Simulation summary

Cu2MnPt8 (C2/m, no. 12) | DFT (r2SCAN) | DOS at EF 0.80 per eV per atom
AuNb2Ta8 (C2/m, no. 12) | DFT (r2SCAN) | elastic tensor component C46 1.6 GPa
BiF3 (Cmcm) | DFT (r2SCAN) | average volume of bismuth atoms by Bader partitioning 15.8 Å^3 | average volume of fluorine atoms by Bader partitioning 12.9 Å^3
YMgNi2Ge2 (P-3m1) | DFT (r2SCAN) | computed electronic band gap 0.0 eV